{"compound": "baddeleyite (ZrO2)", "system": "complex of substitutional Cl on the O site and an interstitial F atom, charge 0, on the O site with 3 Zr at 2.05 to 2.16 Å, atom: Zr with 6 O at 2.05 to 2.34 Å, 1 F at 2.35 Å and 1 Cl at 2.90 Å, 2.2 Å from the defect", "method": "HSE06 ΔSCF on r²SCAN geometries", "remark": "such values missed their lab check, which had only other elements", "core-level Zr 3d binding-energy shift (relative to the perfect crystal) [eV]": 0.38}
{"compound": "orthorhombic Hf0.5Zr0.5O2(100) on amorphous SiO2", "system": "Zr atom (bonded to 7 O at 2.03 to 2.26 Å; 5.4 Å from the defect's centre; 6.3 Å into the orthorhombic Hf0.5Zr0.5O2 from the interface) at interstitial H (charge +1; 2.2 Å into the orthorhombic Hf0.5Zr0.5O2 from the interface) in a stack", "method": "HSE06 ΔSCF", "remark": "atoms' shifts narrowly missed their lab check; one small model of the interface; the alloy is an ordered stand-in", "core-level Zr 3d binding-energy shift (relative to the same atom without the defect) [eV]": 0.16}
{"compound": "amorphous ZrO2 on amorphous Al2O3", "system": "Zr atom (bonded to 7 O at 2.06 to 2.45 Å; 2.1 Å from the defect's centre; 0.5 Å into the amorphous ZrO2 from the interface) at an O vacancy (charge +2; 0.6 Å into the amorphous ZrO2 from the interface) in a stack", "method": "PBEsol ΔSCF on HSE06 geometries", "remark": "atoms' shifts narrowly missed their lab check; one small model of the interface; includes a wider rearrangement of the stack", "core-level Zr 3d binding-energy shift (relative to the same atom without the defect) [eV]": 0.74, "initial-state part of the Zr 3d shift (relative to the same atom without the defect) [eV]": 0.85, "final-state (screening) part of the Zr 3d shift (relative to the same atom without the defect) [eV]": -0.11}